DFT results

Within r2SCAN+rVV10, a C atom (bonded to 2 O and C) of intact adsorbed tBuCOOH on uncovered (0001) face of cobalt (surface concentration Γ = 1.19 nm⁻²) is found to have a minimum C–O bond length of 1.25 Å, a longest C–O bond length of 1.31 Å, a C–C bond length of 1.50 Å and a Δz above the uppermost heavy atom of the adsorbate-free surface of 2.9 Å.